Simulation summary

compound  symmetry  functional  result
Sr₂ScRhO₅  Cmc2₁, orthorhombic  r²SCAN  dE_g/dP 1.8 meV/GPa; calculated slope of E_g versus the natural logarithm of volume -0.16 eV; calculated logarithmic volume derivative of the minimum direct bandgap -0.01 eV; bulk modulus −V(∂P/∂V) 85.8 GPa
CoCrF₆  P1̄, triclinic  r²SCAN+U  dE_g/dP 3.4 meV/GPa; calculated slope of E_g versus the natural logarithm of volume -0.13 eV; calculated logarithmic volume derivative of the minimum direct bandgap 0.22 eV; logarithmic derivative of the magnetic moment with respect to volume 0.00; bulk modulus −V(∂P/∂V) 39.3 GPa